compound, system, theory, remark, result
gas-phase reaction Ru(C2H5)Cp(CO)2 + cyclo[NHSiH2NHSiH2] → Ru(cyclo[NSiH2NHSiH2])Cp(CO)2 + C2H6, second reactant: a molecular model of a silazane ring of two Si; surface modeled: silicon nitride, PW6B95-D3(BJ)//ωB97X-D3(BJ), not checked against measurements; a structure keeps a stray imaginary mode, enthalpy change of the reaction at 298 K -4.4 kJ/mol
homogeneous gas reaction in which SnCl4 and Si2H6 swap ligands to yield SnHCl3 and SiH3SiH2Cl, -, ωB97M-V//ωB97X-D3(BJ), not checked against measurements, enthalpy change of the reaction at 298 K -18.2 kJ/mol; free enthalpy of reaction Δ_rG at 100 °C and 1 bar -28.7 kJ/mol; free enthalpy of reaction Δ_rG at 200 °C and 1 bar -31.6 kJ/mol; free enthalpy of reaction Δ_rG at 300 °C and 1 bar -34.5 kJ/mol; free enthalpy of reaction Δ_rG at 400 °C and 1 bar -37.5 kJ/mol